Simulation summary

r2SCAN+rVV10 predicts that the etch step (*Ge)SiHCl2 + HCl(g) → *GeH + SiHCl3(g) (HCl breaking the last Si-Ge back bond) on Ge(111), with one H on each top Ge atom (1.25 nm² cell) has a ZPE correction to E_a (adsorbed state → TS) of -0.03 eV, a ZPE(TS) − ZPE(separated reactants) of -0.02 eV, a ZPE correction to the reactant adsorption energy of 0.02 eV and a zero-point energy correction to the reaction energy from separated reactants to separated products of 0.05 eV.